- NaCa in P4/mmm: SevenNet-0 (machine-learned potential) (remark: without LO-TO splitting) ω<sub>max</sub>(Γ) 123 1/cm
- HfV2TaN4 in P3m1: PET-OMAD-S (machine-learned potential) (remark: without LO-TO splitting) ω<sub>max</sub>(Γ) 693 1/cm
- MoSnSi in P3<sub>2</sub>12, No. 153: r2SCAN+D3(BJ) (remark: without LO-TO splitting) ω<sub>max</sub>(Γ) 342 1/cm
- Ag<sub>3</sub>Y<sub>2</sub>In<sub>3</sub> in P-6m2, No. 187: PET-OMat-S (machine-learned potential) (remark: without LO-TO splitting) ω<sub>max</sub>(Γ) 187 1/cm